Calculated properties

[RPBE] SnSSe, nanosheet (remark: without LO-TO splitting): highest zone-center phonon frequency = 307 cm⁻¹
[PET-MAD-S 1.6 (machine-learned potential)] orthorhombic GaAlAs₂ (Ima2): volume = 23 Å³ per atom